{"formula": "Fe8Rh3Pt2Ni3", "sg": "Amm2", "xc": "PBEsol", "E_f [eV per atom]": -0.04}
{"formula": "Ga3BN2Sb2", "sg": "Pm", "xc": "r2SCAN+D3(BJ)", "E_f [eV per atom]": -0.14}
{"formula": "NiAuCu3In", "sg": "P3m1", "xc": "PET-OMat-S (machine-learned potential)", "E_f [eV per atom]": 0.02}
{"formula": "Ba3Lu2O6", "sg": "I4/mmm", "xc": "LAK", "remark": "doubtful: the cell isn't fully relaxed", "E_f [eV per atom]": -3.31}
{"formula": "Sr2Cu2CoO2S2", "sg": "I4/mmm", "xc": "MS0", "remark": "doubtful: it includes the strain energy of another functional's geometry", "E_f [eV per atom]": -1.45}
{"formula": "CuSbF6", "sg": "P-3m1", "xc": "SevenNet-0 (machine-learned potential)", "E_f [eV per atom]": -1.90}
{"formula": "TiPt2Si6", "sg": "P-3m1", "xc": "PET-OMat-S (machine-learned potential)", "E_f [eV per atom]": -0.36}
{"formula": "Nb3MoCo3Al", "sg": "P-6m2", "xc": "vdW-DF-C09", "remark": "doubtful: it includes the strain energy of another functional's geometry", "E_f [eV per atom]": 0.13}
{"formula": "Li2PbGeS3Se", "sg": "Cmm2", "case": "Cm ordering, 44% unlike pairs", "xc": "PET-OMat-S (machine-learned potential)", "E_f [eV per atom]": -0.80}
{"formula": "C5FeSe5", "sg": "C2/c", "xc": "HSE06", "remark": "doubtful: it includes the strain energy of another functional's geometry", "E_f [eV per atom]": 1.15}
{"formula": "NiAu2CuSn2", "sg": "Immm", "xc": "TM", "E_f [eV per atom]": -0.15}
{"formula": "Mg3VRh4", "sg": "R-3m", "xc": "r2SCAN", "E_f [eV per atom]": -0.55}